Simulation summary

According to r2SCAN+U, Co2O(AsO4) [C2/c] has a largest atomic moment of 2.92 μB, a magnetisation of 0.00 T and a lead of parallel spins over the best other order of -104 meV per magnetic atom.

At the r2SCAN+U level, BaCo$_2$O$_3$ [Imm2, No. 44] shows a largest atomic moment of 2.48 μB, a magnetisation of 0.00 T and a lead of parallel spins over the best other order of -54 meV per magnetic atom.

At the r2SCAN+rVV10 level, Ba$_2$CrSbO$_6$ [P$\bar{6}$m2, No. 187] shows a largest atomic moment of 2.31 μB, a magnetisation of 0.00 T and a lead of parallel spins over the best other order of -85 meV per magnetic atom.

At the GGA-PBE level, Cs2Mn3S4 [Ibam] shows a largest atomic moment of 3.81 μB, a magnetisation of 0.00 T and a lead of parallel spins over the best other order of -455 meV per magnetic atom.

At the r2SCAN+rVV10 level, NbCoPt$_2$ [I4/mmm, No. 139] (remark: the magnetic order is undecided) shows a largest atomic moment of 1.77 μB, a magnetisation of 0.00 T, a size of the spin polarisation at Fermi level of 0.0 % and a lead of parallel spins over the best other order of -2 meV per magnetic atom.

At the r²SCAN level, BiRuTcO$_6$ [R3, No. 146] shows a largest atomic moment of 1.29 μB and a magnetisation of 0.00 T.

According to r²SCAN, MnCo$_2$ [P4/mmm, No. 123] has a largest atomic moment of 3.30 μB, a magnetisation of 2.29 T, a size of the spin polarisation at Fermi level of 11 % and a lead of parallel spins over the best other order of 156 meV per magnetic atom.

At the r2SCAN+U level, NiGaVO$_5$ [C2/c, No. 15] shows a largest atomic moment of 1.68 μB, a magnetisation of 0.00 T and a lead of parallel spins over the best other order of -5.6 meV per magnetic atom.